Simulation summary

Pb3SeTe2 (space group #15)
functional: GFN1-xTB (tight binding)
volume: 28.6 Å³ per atom

Ga4PSb3 (space group #215)
functional: GGA-PBEsol
Vickers hardness (empirical estimate): 5.133 GPa
longitudinal speed of sound in a polycrystal: 4.381 km/s
transverse speed of sound in a polycrystal: 2.524 km/s
elastic Debye temperature: 280.7 K

O6SnSr2Ti (space group #25)
functional: GGA-PBE
formation energy: -2.64 eV per atom

periclase (MgO), -1.6% (111) biaxial strain
functional: HSE06@PBE
calculated smallest direct gap: 6.463 eV
experiment: unstrained MgO (rocksalt, Fm-3m): band gap = 7.77 eV (300 K)

FeCo4 (space group C2/m), +2% uniaxial strain along [100]
functional: GGA-PBEsol
longest distance from Fe to its first shell of neighbours: 2.508 Å
mean transverse strain: -0.498 %

Hf2S10SnZr2 (space group #164)
functional: PET-OMAD-S+D3(BJ) (machine-learned potential)
elastic constant C44: 18.18 GPa
Poisson's ratio (Hill average): 0.232

AlInN2 (space group #156), +3% axial strain along [0001] at fixed cross-section
functional: PBE0@PBE
calculated smallest direct gap: 2.127 eV
experiment: Al0.5In0.5N (alloy, wurtzite, P63mc): optical gap = 2.56 eV (film, sputtered on sapphire, degenerate n-type 10^20-10^21 cm-3, Burstein-Moss shifted)

MoS3TaTe (space group #156)
functional: SevenNet-l3i5 (machine-learned potential)
remark: doubtful: it includes the strain energy of another functional's geometry
formation energy: -0.68 eV per atom

CrTaC2 (space group R-3m)
functional: SevenNet-0 (machine-learned potential)
lowest optical phonon at the zone centre (negative if imaginary): 83.67 cm⁻¹

AlInO3 (space group #12)
functional: MACE-MPA-0+D3(BJ) (machine-learned potential)
lowest optical phonon at the zone centre (negative if imaginary): 74.40 cm⁻¹

Fe2MnNi (space group #123)
functional: LDA
remark: doubtful
net magnetic moment: 0.54 μB per atom

BiO6RuTi2 (space group #146)
functional: GGA-PBE
density: 7.091 g/cm³
mean distance to the nearest neighbour: 2.030 Å
lattice constant a: 5.511 Å
lattice constant c: 13.40 Å
mean distance from the Ti site to its first shell of neighbours: 2.006 Å